Calculated properties

compound  system  method  nearest-neighbor Sc-Se distance (charge state +2) [Å]  Sc dopant offset from the lattice site at q = +2 [Å]  nearest-neighbor Sc-Se distance (charge state 0) [Å]  Sc dopant offset from the lattice site at q = 0 [Å]
antimonselite (Sb2Se3)  scandium on the antimony site (Sc_Sb), Wyckoff position 4c, coordinated by 5 Se at an average distance of 2.84 Å  DD-RSH-CAM  2.67  0.77  2.54  0.27